Calculated properties

Formula; Space group; Theory; Result
tetragonal NiAg4; No. 139; r²SCAN; E_f 0.1 eV atom⁻¹
orthorhombic Zr2PdPtGe2; No. 26; PBEsol; E_f -1.0 eV atom⁻¹
hexagonal V4Ni3; No. 191; r²SCAN; "DOS near E_F (about ±0.2 eV) 0.964 states/eV per atom; G_VRH 135.2 GPa; aggregate Young's modulus Y (VRH) 337.9 GPa; elastic constant C11 439.3 GPa; elastic constant C12 124.7 GPa; elastic constant C13 121.3 GPa"
hexagonal Zr6PdBi2; No. 189; r²SCAN; lowest zone-center optical phonon frequency (negative if imaginary) 82.56 cm^-1